DFT results

GaInAlCo₄Ge (Pmm2); DFT (PBEsol); bulk modulus: 174 GPa
In₄PSb₃ (R3m); HSE06 hybrid DFT; bulk modulus: 48 GPa
Ge7C (Amm2); PET-MAD-S 1.6 (machine-learned potential); bulk modulus: 77 GPa
Co₄As₃PSeS₃ (R3); PET-OMat-S (machine-learned potential); bulk modulus: 132 GPa
In₂PSb (R3m); DFT (PBEsol); bulk modulus: 51 GPa
LiSr₂O₂Br (R-3m); DFT (PBEsol); bulk modulus: 51 GPa
MoMnTa₈ (P-1); PET-OMat-S (machine-learned potential); bulk modulus: 195 GPa
Cu₃Ca₂ (P-3m1); HSE06 hybrid DFT; bulk modulus: 33 GPa
W5TaN6 (P3m1); PET-OMat-S (machine-learned potential); bulk modulus: 293 GPa
Mg2LiAlSe4 (Cm); DFT (PBEsol); bulk modulus: 42 GPa
AlAuMgCa (Cmc2₁); PET-OMat-S (machine-learned potential); bulk modulus: 54 GPa
RuZrLiP (F-43m); DFT (PBEsol); bulk modulus: 167 GPa
Cu₄InLa₃O₈ (R-3m); PET-OMAD-S (machine-learned potential); bulk modulus: 142 GPa
Ir₆MoV (Fm-3m); r2SCAN meta-GGA; bulk modulus: 356 GPa
Sc2SeP (R-3m); DFT (PBEsol); bulk modulus: 96 GPa
AlMoNbTi (P4mm); MACE-MPA-0 (machine-learned potential); bulk modulus: 153 GPa